Computed values

formula & space group & method & net moment [μB/atom] \\
\hline
Co1 Re2 Ru1 & No. 25 & r²SCAN & 0.00 \\
Au1 Na1 Se2 & No. 14 & GGA-PBE & 0.00 \\